Calculated properties

When a P_Si-H_i pair in 4H-silicon carbide (4H polytype, charge +1, spin 1/2, on the hexagonal site of Si, about C3v symmetry, nucleus: C with 4 Si at 1.86 to 1.89 Å, 4.36 Å from the atom with the most spin, mean of 3 alike) is calculated with HSE06 (remark: this charge is never the stable one), the isotropic ¹³C hyperfine coupling a is 16.3 MHz, the axial ¹³C hyperfine coupling b (A∥ = a + 2b) is 2.15 MHz, the net spin on the atom (in its Voronoi cell) is 0.021 electrons, the net s spin on the atom (in its PAW sphere) is 0.003 electrons and the net p spin on the atom (in its PAW sphere) is 0.011 electrons.
When a N_C-V_C pair in cubic diamond (carbon) (charge -2, spin 1/2, about Cs symmetry, nucleus: C with 4 C at 1.54 to 1.56 Å, 2.46 Å from the atom with the most spin, mean of 2 alike) is calculated with PBEsol on HSE06 geometries, the isotropic ¹³C hyperfine coupling a is 23.4 MHz, the axial ¹³C hyperfine coupling b (A∥ = a + 2b) is 2.75 MHz and the net spin on the atom (in its Voronoi cell) is 0.023 electrons.